| crystal | space group | functional | polycrystalline shear wave velocity [km s⁻¹] | θD^el [K] |
|---|---|---|---|---|
| monoclinic Mg₂LiTlSe₄ | Cm, monoclinic | PBEsol | 1.702 | 191.1 |
| monoclinic Al₃Bi₂SbO₆ | C2/m, monoclinic | MACE-MPA-0 (machine-learned potential) | 2.815 | 393.0 |
| orthorhombic Lu₄Se₃S₃ | Pmc2₁, orthorhombic | PBEsol | 2.160 | 259.2 |
| monoclinic IrSbP | P2₁/c, monoclinic | PBEsol | 3.156 | 395.1 |
| MgScNO | Pmma | HSE06 | 4.523 | 651.6 |
| BaRaPb2F8 | P4/mmm | PET-MAD-S 1.6 (machine-learned potential) | 1.858 | 232.5 |
| orthorhombic HfZr₅AuSn | Pmm2, orthorhombic | PET-OMat-S (machine-learned potential) | 2.566 | 305.6 |
| orthorhombic Zr₃Ru₃Ir₃AlIn₂ | Imm2, orthorhombic | MACE-MPA-0 (machine-learned potential) | 2.557 | 333.9 |
| tetragonal Sc₆Ru₂LiAg₃ | I4mm, tetragonal | PET-OMat-S (machine-learned potential) | 2.425 | 302.3 |
| monoclinic Pb₂CdO₂I₂ | C2/m, monoclinic | rVV10 | 1.457 | 162.9 |
| B4NP2As | Pmm2 | PBEsol | 6.164 | 923.7 |
| cubic Ir₄Sn₃Pb₅ | P4̄3m, cubic | PBEsol | 1.515 | 179.0 |